Calculated properties

According to DFT-PBEsol, CuAuCa$_{4}$ [I422, tetragonal] (+1% equibiaxial strain in (001)) has a lowest optical phonon at the zone centre (negative if imaginary) of -46.55 cm⁻¹.
At the PET-MAD-S 1.6 (machine-learned potential) level, VZn3Cu2 [P4/mmm] shows an elastic constant C44 of 103.0 GPa, a Poisson's ratio (Hill average) of 0.337, a longitudinal speed of sound in a polycrystal of 4.793 km/s, a transverse speed of sound in a polycrystal of 2.379 km/s and an elastic Debye temperature of 340.3 K.